Computed values

DFT-PBEsol predicts that ScTi2VB8 (Fmmm) has an electron-phonon resistivity at 300 K along the direction of highest conductivity of 8.47 μΩ-cm, a ρ$_{max}$/ρ$_{min}$ over crystal directions of 1.15, an electron-phonon resistivity at 77 K in the Ziman approximation of 0.31 μΩ-cm, a phonon-limited (1/ρ)(dρ/dT) at T = 300 K of 0.527 % per K, a Drude transport lifetime τ$_{tr}$ at T = 300 K of 50.5 fs and a Drude plasma frequency ω$_p$ from PBEsol of 3.25 eV.
r²SCAN+rVV10 predicts that rhombohedral Na$_2$TaN$_2$ (R$\bar{3}$m, No. 166) has a reflectance difference between polarizations at 1064 nm of 50 points.